DFT results

[DFT (r2SCAN)] tetragonal NiCrSrAs2 [I-4m2]: L* = 69, a* coordinate in CIELAB color space = -2, CIELAB b* = 2, CIELAB chroma = 3
[DFT (r2SCAN)] cubic Re24Hf5 [I-43m]: average volume of hafnium atoms by Bader partitioning = 12.2 Å³, average volume of rhenium atoms by Bader partitioning = 16.6 Å³
[DFT (r2SCAN)] orthorhombic In4Au4La3 [Immm]: unscreened intraband plasma energy = 3.22 eV, lowest bare plasma energy over all polarisations = 2.70 eV, first (lowest) plasmon energy = 11.81 eV, solar-weighted absorptance of an optically thick sample = 41 %, fraction of daylight transmitted by a 10-nm-thick film = 22 %, hyperbolic bandwidth = 0.00 eV
[DFT (r2SCAN)] Pt4Ga3Al [R3] (remark: metallic, and in good metals electrons carry most of the heat): K/μ = 2.93, longitudinal elastic wave velocity (vl) = 4.48 km/s, S-wave velocity VS = 2.17 km/s, mean sound velocity vm = 2.44 km/s, characteristic Debye temperature Θ = 296 K, κ_min = 0.82 W/mK
[DFT (r2SCAN)] monoclinic Ti2Zr2N3 [C2/m]: Zr 4d partial density of states at the Fermi level per eV per Zr atom = 0.52, Ti 3d partial density of states at the Fermi level per eV per Ti atom = 0.86, N 2p partial density of states at the Fermi level per eV per N atom = 0.12
[DFT (r2SCAN)] hexagonal PdTi6Se2 [P-62m]: average volume of titanium atoms by Bader partitioning = 12.5 Å³, average volume of palladium atoms by Bader partitioning = 24.4 Å³, average volume of selenium atoms by Bader partitioning = 23.2 Å³
[DFT (r2SCAN)] orthorhombic Sn2IrSc [Cmcm]: tin 5p occupation number per atom = 2.8, DOS-weighted average of E − EF over occupied Sn 5p states = -4.19 eV
[DFT (r2SCAN)] Ca6Mg3Al [P21/m]: dNN(Ca–Al) = 3.11 angstrom, dNN(Ca–Mg) = 3.29 angstrom, first-neighbor distance r(Ca–Ca) = 3.54 angstrom